DFT results

## trigonal Cd<sub>6</sub>SSe<sub>2</sub>Te<sub>3</sub> (P3m1, No. 156)
GGA-PBEsol results
lowest optical phonon at the zone centre (negative if imaginary): 18.62 cm⁻¹
mean lattice thermal conductivity at 300 K: 3.067 W/(m K)
lattice thermal conductivity across the c axis at 300 K: 3.307 W/(m K)
mean lattice thermal conductivity at 300 K with a single isotope of each element: 3.102 W/(m K)

## monoclinic BeMg<sub>3</sub>SeS<sub>3</sub> (Cm, No. 8)
r2SCAN+D3(BJ) results
remark: doubtful
hole mass (harmonic mean over directions): 0.801 m_e

## tetragonal Ti<sub>2</sub>Ni (I4/mmm, No. 139), -1.2% biaxial strain in the (001) plane
HSE results
remark: without LO-TO splitting
highest zone-center phonon: 329 cm-1

## GeS2 (I-42d), -2.4% uniaxial strain along [110]
GGA-PBEsol results
energy relative to the unstrained cell: 0.728 meV/atom
uniaxial stress, positive in tension: -0.410 GPa

## monoclinic YSAt (P2<sub>1</sub>/m, No. 11)
r²SCAN results
volume: 37.6 Å³/atom

## tetragonal HfZn (P4/mmm, No. 123)
HSE results
formation energy: -0.18 eV/atom

## tetragonal Sc<sub>2</sub>RuPd (P4/mmm, No. 123)
HSE results
remark: without LO-TO splitting
highest zone-center phonon: 337 cm-1

## rhombohedral Mg<sub>2</sub>Sc<sub>3</sub>AlO<sub>8</sub> (R-3m, No. 166)
GGA-PBEsol results
shear modulus (Hill average): 78.65 GPa
Young's modulus (Hill average): 202.5 GPa
elastic constant C11: 281.7 GPa
elastic constant C12: 109.8 GPa
elastic constant C13: 90.10 GPa